Simulation summary

| Formula | Space group | System | Theory | Electron work function [eV] |
|---|---|---|---|---|
| Co2YP2(100) surface | P4/nmm, tetragonal | thickness t = 3.9 Å | r2SCAN | 3.83 |